DFT results

Calculations on the initial uptake of dicarbonyl(cyclopentadienyl)(ethyl)ruthenium with no inhibitor on amorphous Si3N4 with NH2 and NH site densities of 4.3 and 4.3 nm⁻², respectively, vs. amorphous SiO2 with an OH site density of 4.1 nm⁻² (precursor partial pressure 10 Pa) with transition-state theory on HSE06-D3(BJ)//r²SCAN+rVV10 (no better than guessing on published processes) (remark: r2SCAN+rVV10 missed its lab check on sticking probabilities; first steps on ideal surfaces, not a film's selectivity; one patch of a glass that a learned potential made; the slab has a lower form; this approach missed its lab check on selectivity; uptake on SiO2 is rough) yield a log10 of the uptake rate on Si3N4 over that on SiO2 (150 °C) of -5.1 and a log10 of the uptake rate on Si3N4 over that on SiO2 (250 °C) of -5.4.